With hybrid DFT (HSE06), we obtain for rhombohedral MgPb3Se2Te2 (R3m) a unit-cell parameter a of 4.359 Å, a c-axis length of 43.26 Å, a density ρ of 7.413 g cm⁻³ and an average nearest-neighbour interatomic distance of 3.028 Å.

With DFT (r2SCAN), we obtain for tetragonal CrNi8 (I4/mmm) a unit-cell parameter a of 7.447 Å, a c-axis length of 3.492 Å, a density ρ of 8.943 g cm⁻³ and an average nearest-neighbour interatomic distance of 2.463 Å.

Calculations on triclinic TaNb2MoC4 (P-1) (ordered variant in C2/m) with DFT (r2SCAN) yield a unit-cell parameter a of 3.138 Å, a lattice parameter b of 5.427 Å, a c-axis length of 5.483 Å, a density ρ of 9.636 g cm⁻³ and an average nearest-neighbour interatomic distance of 2.199 Å.

With hybrid DFT (HSE06), we obtain for chalcopyrite ZnGeAs2 (I-42d) (P = 0.5 GPa) a unit-cell parameter a of 5.681 Å, a c-axis length of 11.18 Å, a density ρ of 5.297 g cm⁻³, an average nearest-neighbour interatomic distance of 2.441 Å, a smallest first-neighbour distance of zinc of 2.460 Å and a maximum first-shell Zn–neighbour separation r_max of 2.460 Å. Experimentally, ZnGeAs2 (I-42d) at ambient pressure has a density of 5.26 g/cm³ (298 K, pycnometry). Experimentally, ZnGeAs2 (chalcopyrite, I-42d) at ambient pressure has a = 5.672, c = 11.153 Å (298 K).